hexagonal GaSc2Te (20-21) surface (#194) by LDA => surface energy per unit area 0.7 J/m²
tetragonal B2MnW2 (111) surface (#127) by r²SCAN => surface energy per unit area 3.5 J/m²
orthorhombic Rb2Te3 (111) surface (#62) by r2SCAN+rVV10 => surface energy per unit area 0.3 J/m²
Sr2Sn (Pnma), (210) surface by r2SCAN+rVV10 => surface energy per unit area 0.7 J/m²